First-principles data

## BN (P-6m2)
DFT (PBE) results
remark: doubtful: it includes the strain energy of another functional's geometry
energy relative to the P63/mmc phase: 2584 meV/atom